Calculated properties

DFT-r2SCAN predicts that an O atom (bonded to 1 In, 1 Ga and 2 Zn; to 2 In, 1 Ga and 1 Zn without the defect; 2.78 Å from the defect) at an O vacancy (charge +2; the missing O was bonded to 2 In and 2 Zn; nearest metals In at 2.0 Å, Zn at 2.5 Å, In at 2.6 Å, Zn at 3.1 Å and Zn at 3.3 Å) in amorphous InGaZnO4 of low density (5.53 g/cm³) (remark: not checked against measurements; a learned potential made the glass; includes a lasting rearrangement of the glass; without the cell's charged background, about 0.2 eV higher per unit of positive charge; with the core hole its sign may differ) has an initial-state O 1s binding-energy shift (relative to its element's mean in the defect-free film) of 0.50 eV and an initial-state O 1s binding-energy shift (relative to the same atom without the defect) of 0.10 eV.